Calculated properties

monoclinic F6 N1 O2 P1 (C2/m); HSE06+D3(BJ); theoretical lowest direct bandgap 5.981 eV
Mg2Zn3S5 (R3m), +3.38% shear strain between [1-100] and [11-20]; r2SCAN+D3(BJ); theoretical lowest direct bandgap 2.927 eV
rhombohedral Cs1 Lu1 S1 Te1 (R3m), lattice fixed to that of CsLaSTe; PBEsol; theoretical lowest direct bandgap 1.863 eV
tetragonal Cu1 Ga1 Te4 Zn2 (I4̄2m), +1.6% biaxial strain parallel to (100); r²SCAN; theoretical lowest direct bandgap 1.009 eV
Ti2Ru3Sn (P-3m1), on the lattice of Sc2Ru3Sn; HISS+SOC; theoretical lowest direct bandgap 1.537 eV
monoclinic Bi1 S1 Sb1 Se1 Te1 (Cm), +1% biaxial strain parallel to (100); LDA (remark: doubtful: the k-points may have missed a band edge, or a crossing of bands); theoretical lowest direct bandgap 0.385 eV
monoclinic Al5 As1 Ga1 P5 (Cm), -1% biaxial strain parallel to (001); HSE06; theoretical lowest direct bandgap 2.429 eV
rhombohedral zinc(II) selenide (ZnSe) (R3m); LDA; theoretical lowest direct bandgap 1.241 eV; vs expt.: ZnSe (F-43m): band gap = 2.7 eV (bulk)
orthorhombic potassium calcium bromide (KCaBr₃) (Cmcm), -0.75% biaxial strain parallel to (001); rSCAN; theoretical lowest direct bandgap 5.129 eV
rhombohedral Ba1 Sb2 Te4 (R3̄m); DD-RSH-CAM; theoretical lowest direct bandgap 0.654 eV
monoclinic ordered Cs₂CaTe₁.₅S₀.₅ (Cm), +3% shear deformation between [001] and [010]; PBEsol+D3; theoretical lowest direct bandgap 2.378 eV
monoclinic Cd2 Cs1 K1 Po2 S1 (Cm), +1.2% biaxial strain parallel to (001); r2SCANh; theoretical lowest direct bandgap 1.883 eV; strain energy 0.993 meV per atom; mean in-plane stress (negative in compression) 0.361 GPa